DFT results

r2SCAN+rVV10 gives the etch step (*O)2SiF2 + HCl(g) → (*O)SiClF2 + *OH (HCl breaking the Si-O back bond; once the site has reacted with 1 HF) on a-SiO2 with 4.1 F atoms/nm² (at the Si that starts bonded to F at 1.56, F at 1.57, O at 1.60 and O at 1.60 Å, whose 1.60 Å bond breaks, 1.45 nm² cell) (remark: one patch of a glass that a learned potential made; one site of one small amorphous model; the surface is metastable, as it has a lower form) a Si-Cl distance at the transition state (a bond that the reaction forms) of 2.43 Å, a O-H distance at the transition state (a bond that the reaction forms) of 1.08 Å, a scissile Cl–H bond length in the transition structure of 1.73 Å, a scissile Si–O bond length in the transition structure of 1.77 Å and a lower bound on the imaginary frequency of the transition state of 207 cm^-1.

r2SCAN+rVV10 predicts that the etch step (*Si)(*SiF)SiF2 + HCl(g) → (*Si)SiClF2 + *SiHF (HCl breaking the Si-Si chain bond; once the site has reacted with 1 F2) on Si(110), with one F on each top Si atom (1.25 nm² cell) has a Si-Cl distance at the transition state (a bond that the reaction forms) of 2.42 Å, a Si-H distance at the transition state (a bond that the reaction forms) of 1.78 Å, a scissile Cl–H bond length in the transition structure of 1.63 Å, a TS bond distance of the Si–Si bond cleaved in the reaction of 2.65 Å and a lower bound on the imaginary frequency of the transition state of 689 cm^-1.